Within r²SCAN, monoclinic Li$_{3}$NpV$_{2}$S$_{6}$ [C2/m] is found to have a separation of the two highest valence bands in the VBM spin channel of 0.01 eV.
orthorhombic Ba$_{2}$La$_{3}$Cu$_{2}$CmO$_{10}$ [Amm2] was studied in r²SCAN+U, where its nearest-neighbour Cu–O distance equals 1.94 Å, its minimum Cm–O interatomic distance equals 2.31 Å, its nearest-neighbour La–O distance equals 2.37 Å and its nearest-neighbour Ba–O distance equals 2.92 Å.
Within r²SCAN, TiRhPtAu [I-4m2] is found to have a C$_{11}$ of 261 GPa, a C$_{12}$ of 213 GPa, a C$_{13}$ of 185 GPa, a C$_{33}$ of 319 GPa, a C$_{44}$ of 115 GPa and a C$_{66}$ of 134 GPa.
Within r²SCAN, cubic FeRh$_{2}$Cu [Fm-3m] is found to have a spectral reflectance R(λ) at 450 nm of 66 %, a spectral reflectance R(λ) at 550 nm of 66 %, a spectral reflectance R(λ) at 633 nm of 65 % and a spectral reflectance R(λ) at 650 nm of 64 %.
trigonal CaMgPt$_{2}$Ga$_{2}$ [P-3m1] was studied in r²SCAN, where its occupation n_5d per Pt atom equals 9.2, its occupied Pt 5d band center relative to the Fermi level equals -3.45 eV, its occupation n_4s per Ga atom equals 1.4, its occupied Ga 4s band center relative to the Fermi level equals -6.68 eV, its occupation n_4p per Ga atom equals 2.6 and its occupied Ga 4p band center relative to the Fermi level equals -3.19 eV.
rhombohedral RbPrSe$_{2}$ [R-3m] was studied in HSE06 (remark: 4f levels left out), where its computed electronic band gap equals 2.65 eV.
Within r²SCAN, Sr2Cu4GeSi3 [P-4m2] is found to have a shear elastic modulus of 49.1 GPa, an elastic modulus of 124 GPa, a Poisson's ratio of 0.26, a mass per unit volume of 5.55 g/cm³, a bulk modulus −V(∂P/∂V) of 86.6 GPa and a universal anisotropy index (5G_V/G$_{R}$ + K$_{V}$/K$_{R}$ − 6) of 0.16.
C12H16BrNO3 [P-1] was studied in r²SCAN+rVV10 shifted to the HSE06 gap, where its direct absorption edge (α = 1 μm⁻¹) equals 4.93 eV, its computed energy difference ΔE (absorption onset minus band gap) equals 0.05 eV, its direct absorption edge (α = 10 μm⁻¹) equals 4.97 eV, its direct-transition absorption coefficient α(589 nm) equals 0.00 per μm and its maximum theoretical PV efficiency for a 0.5-micrometer-thick absorber (direct absorption only) equals 0.0 %.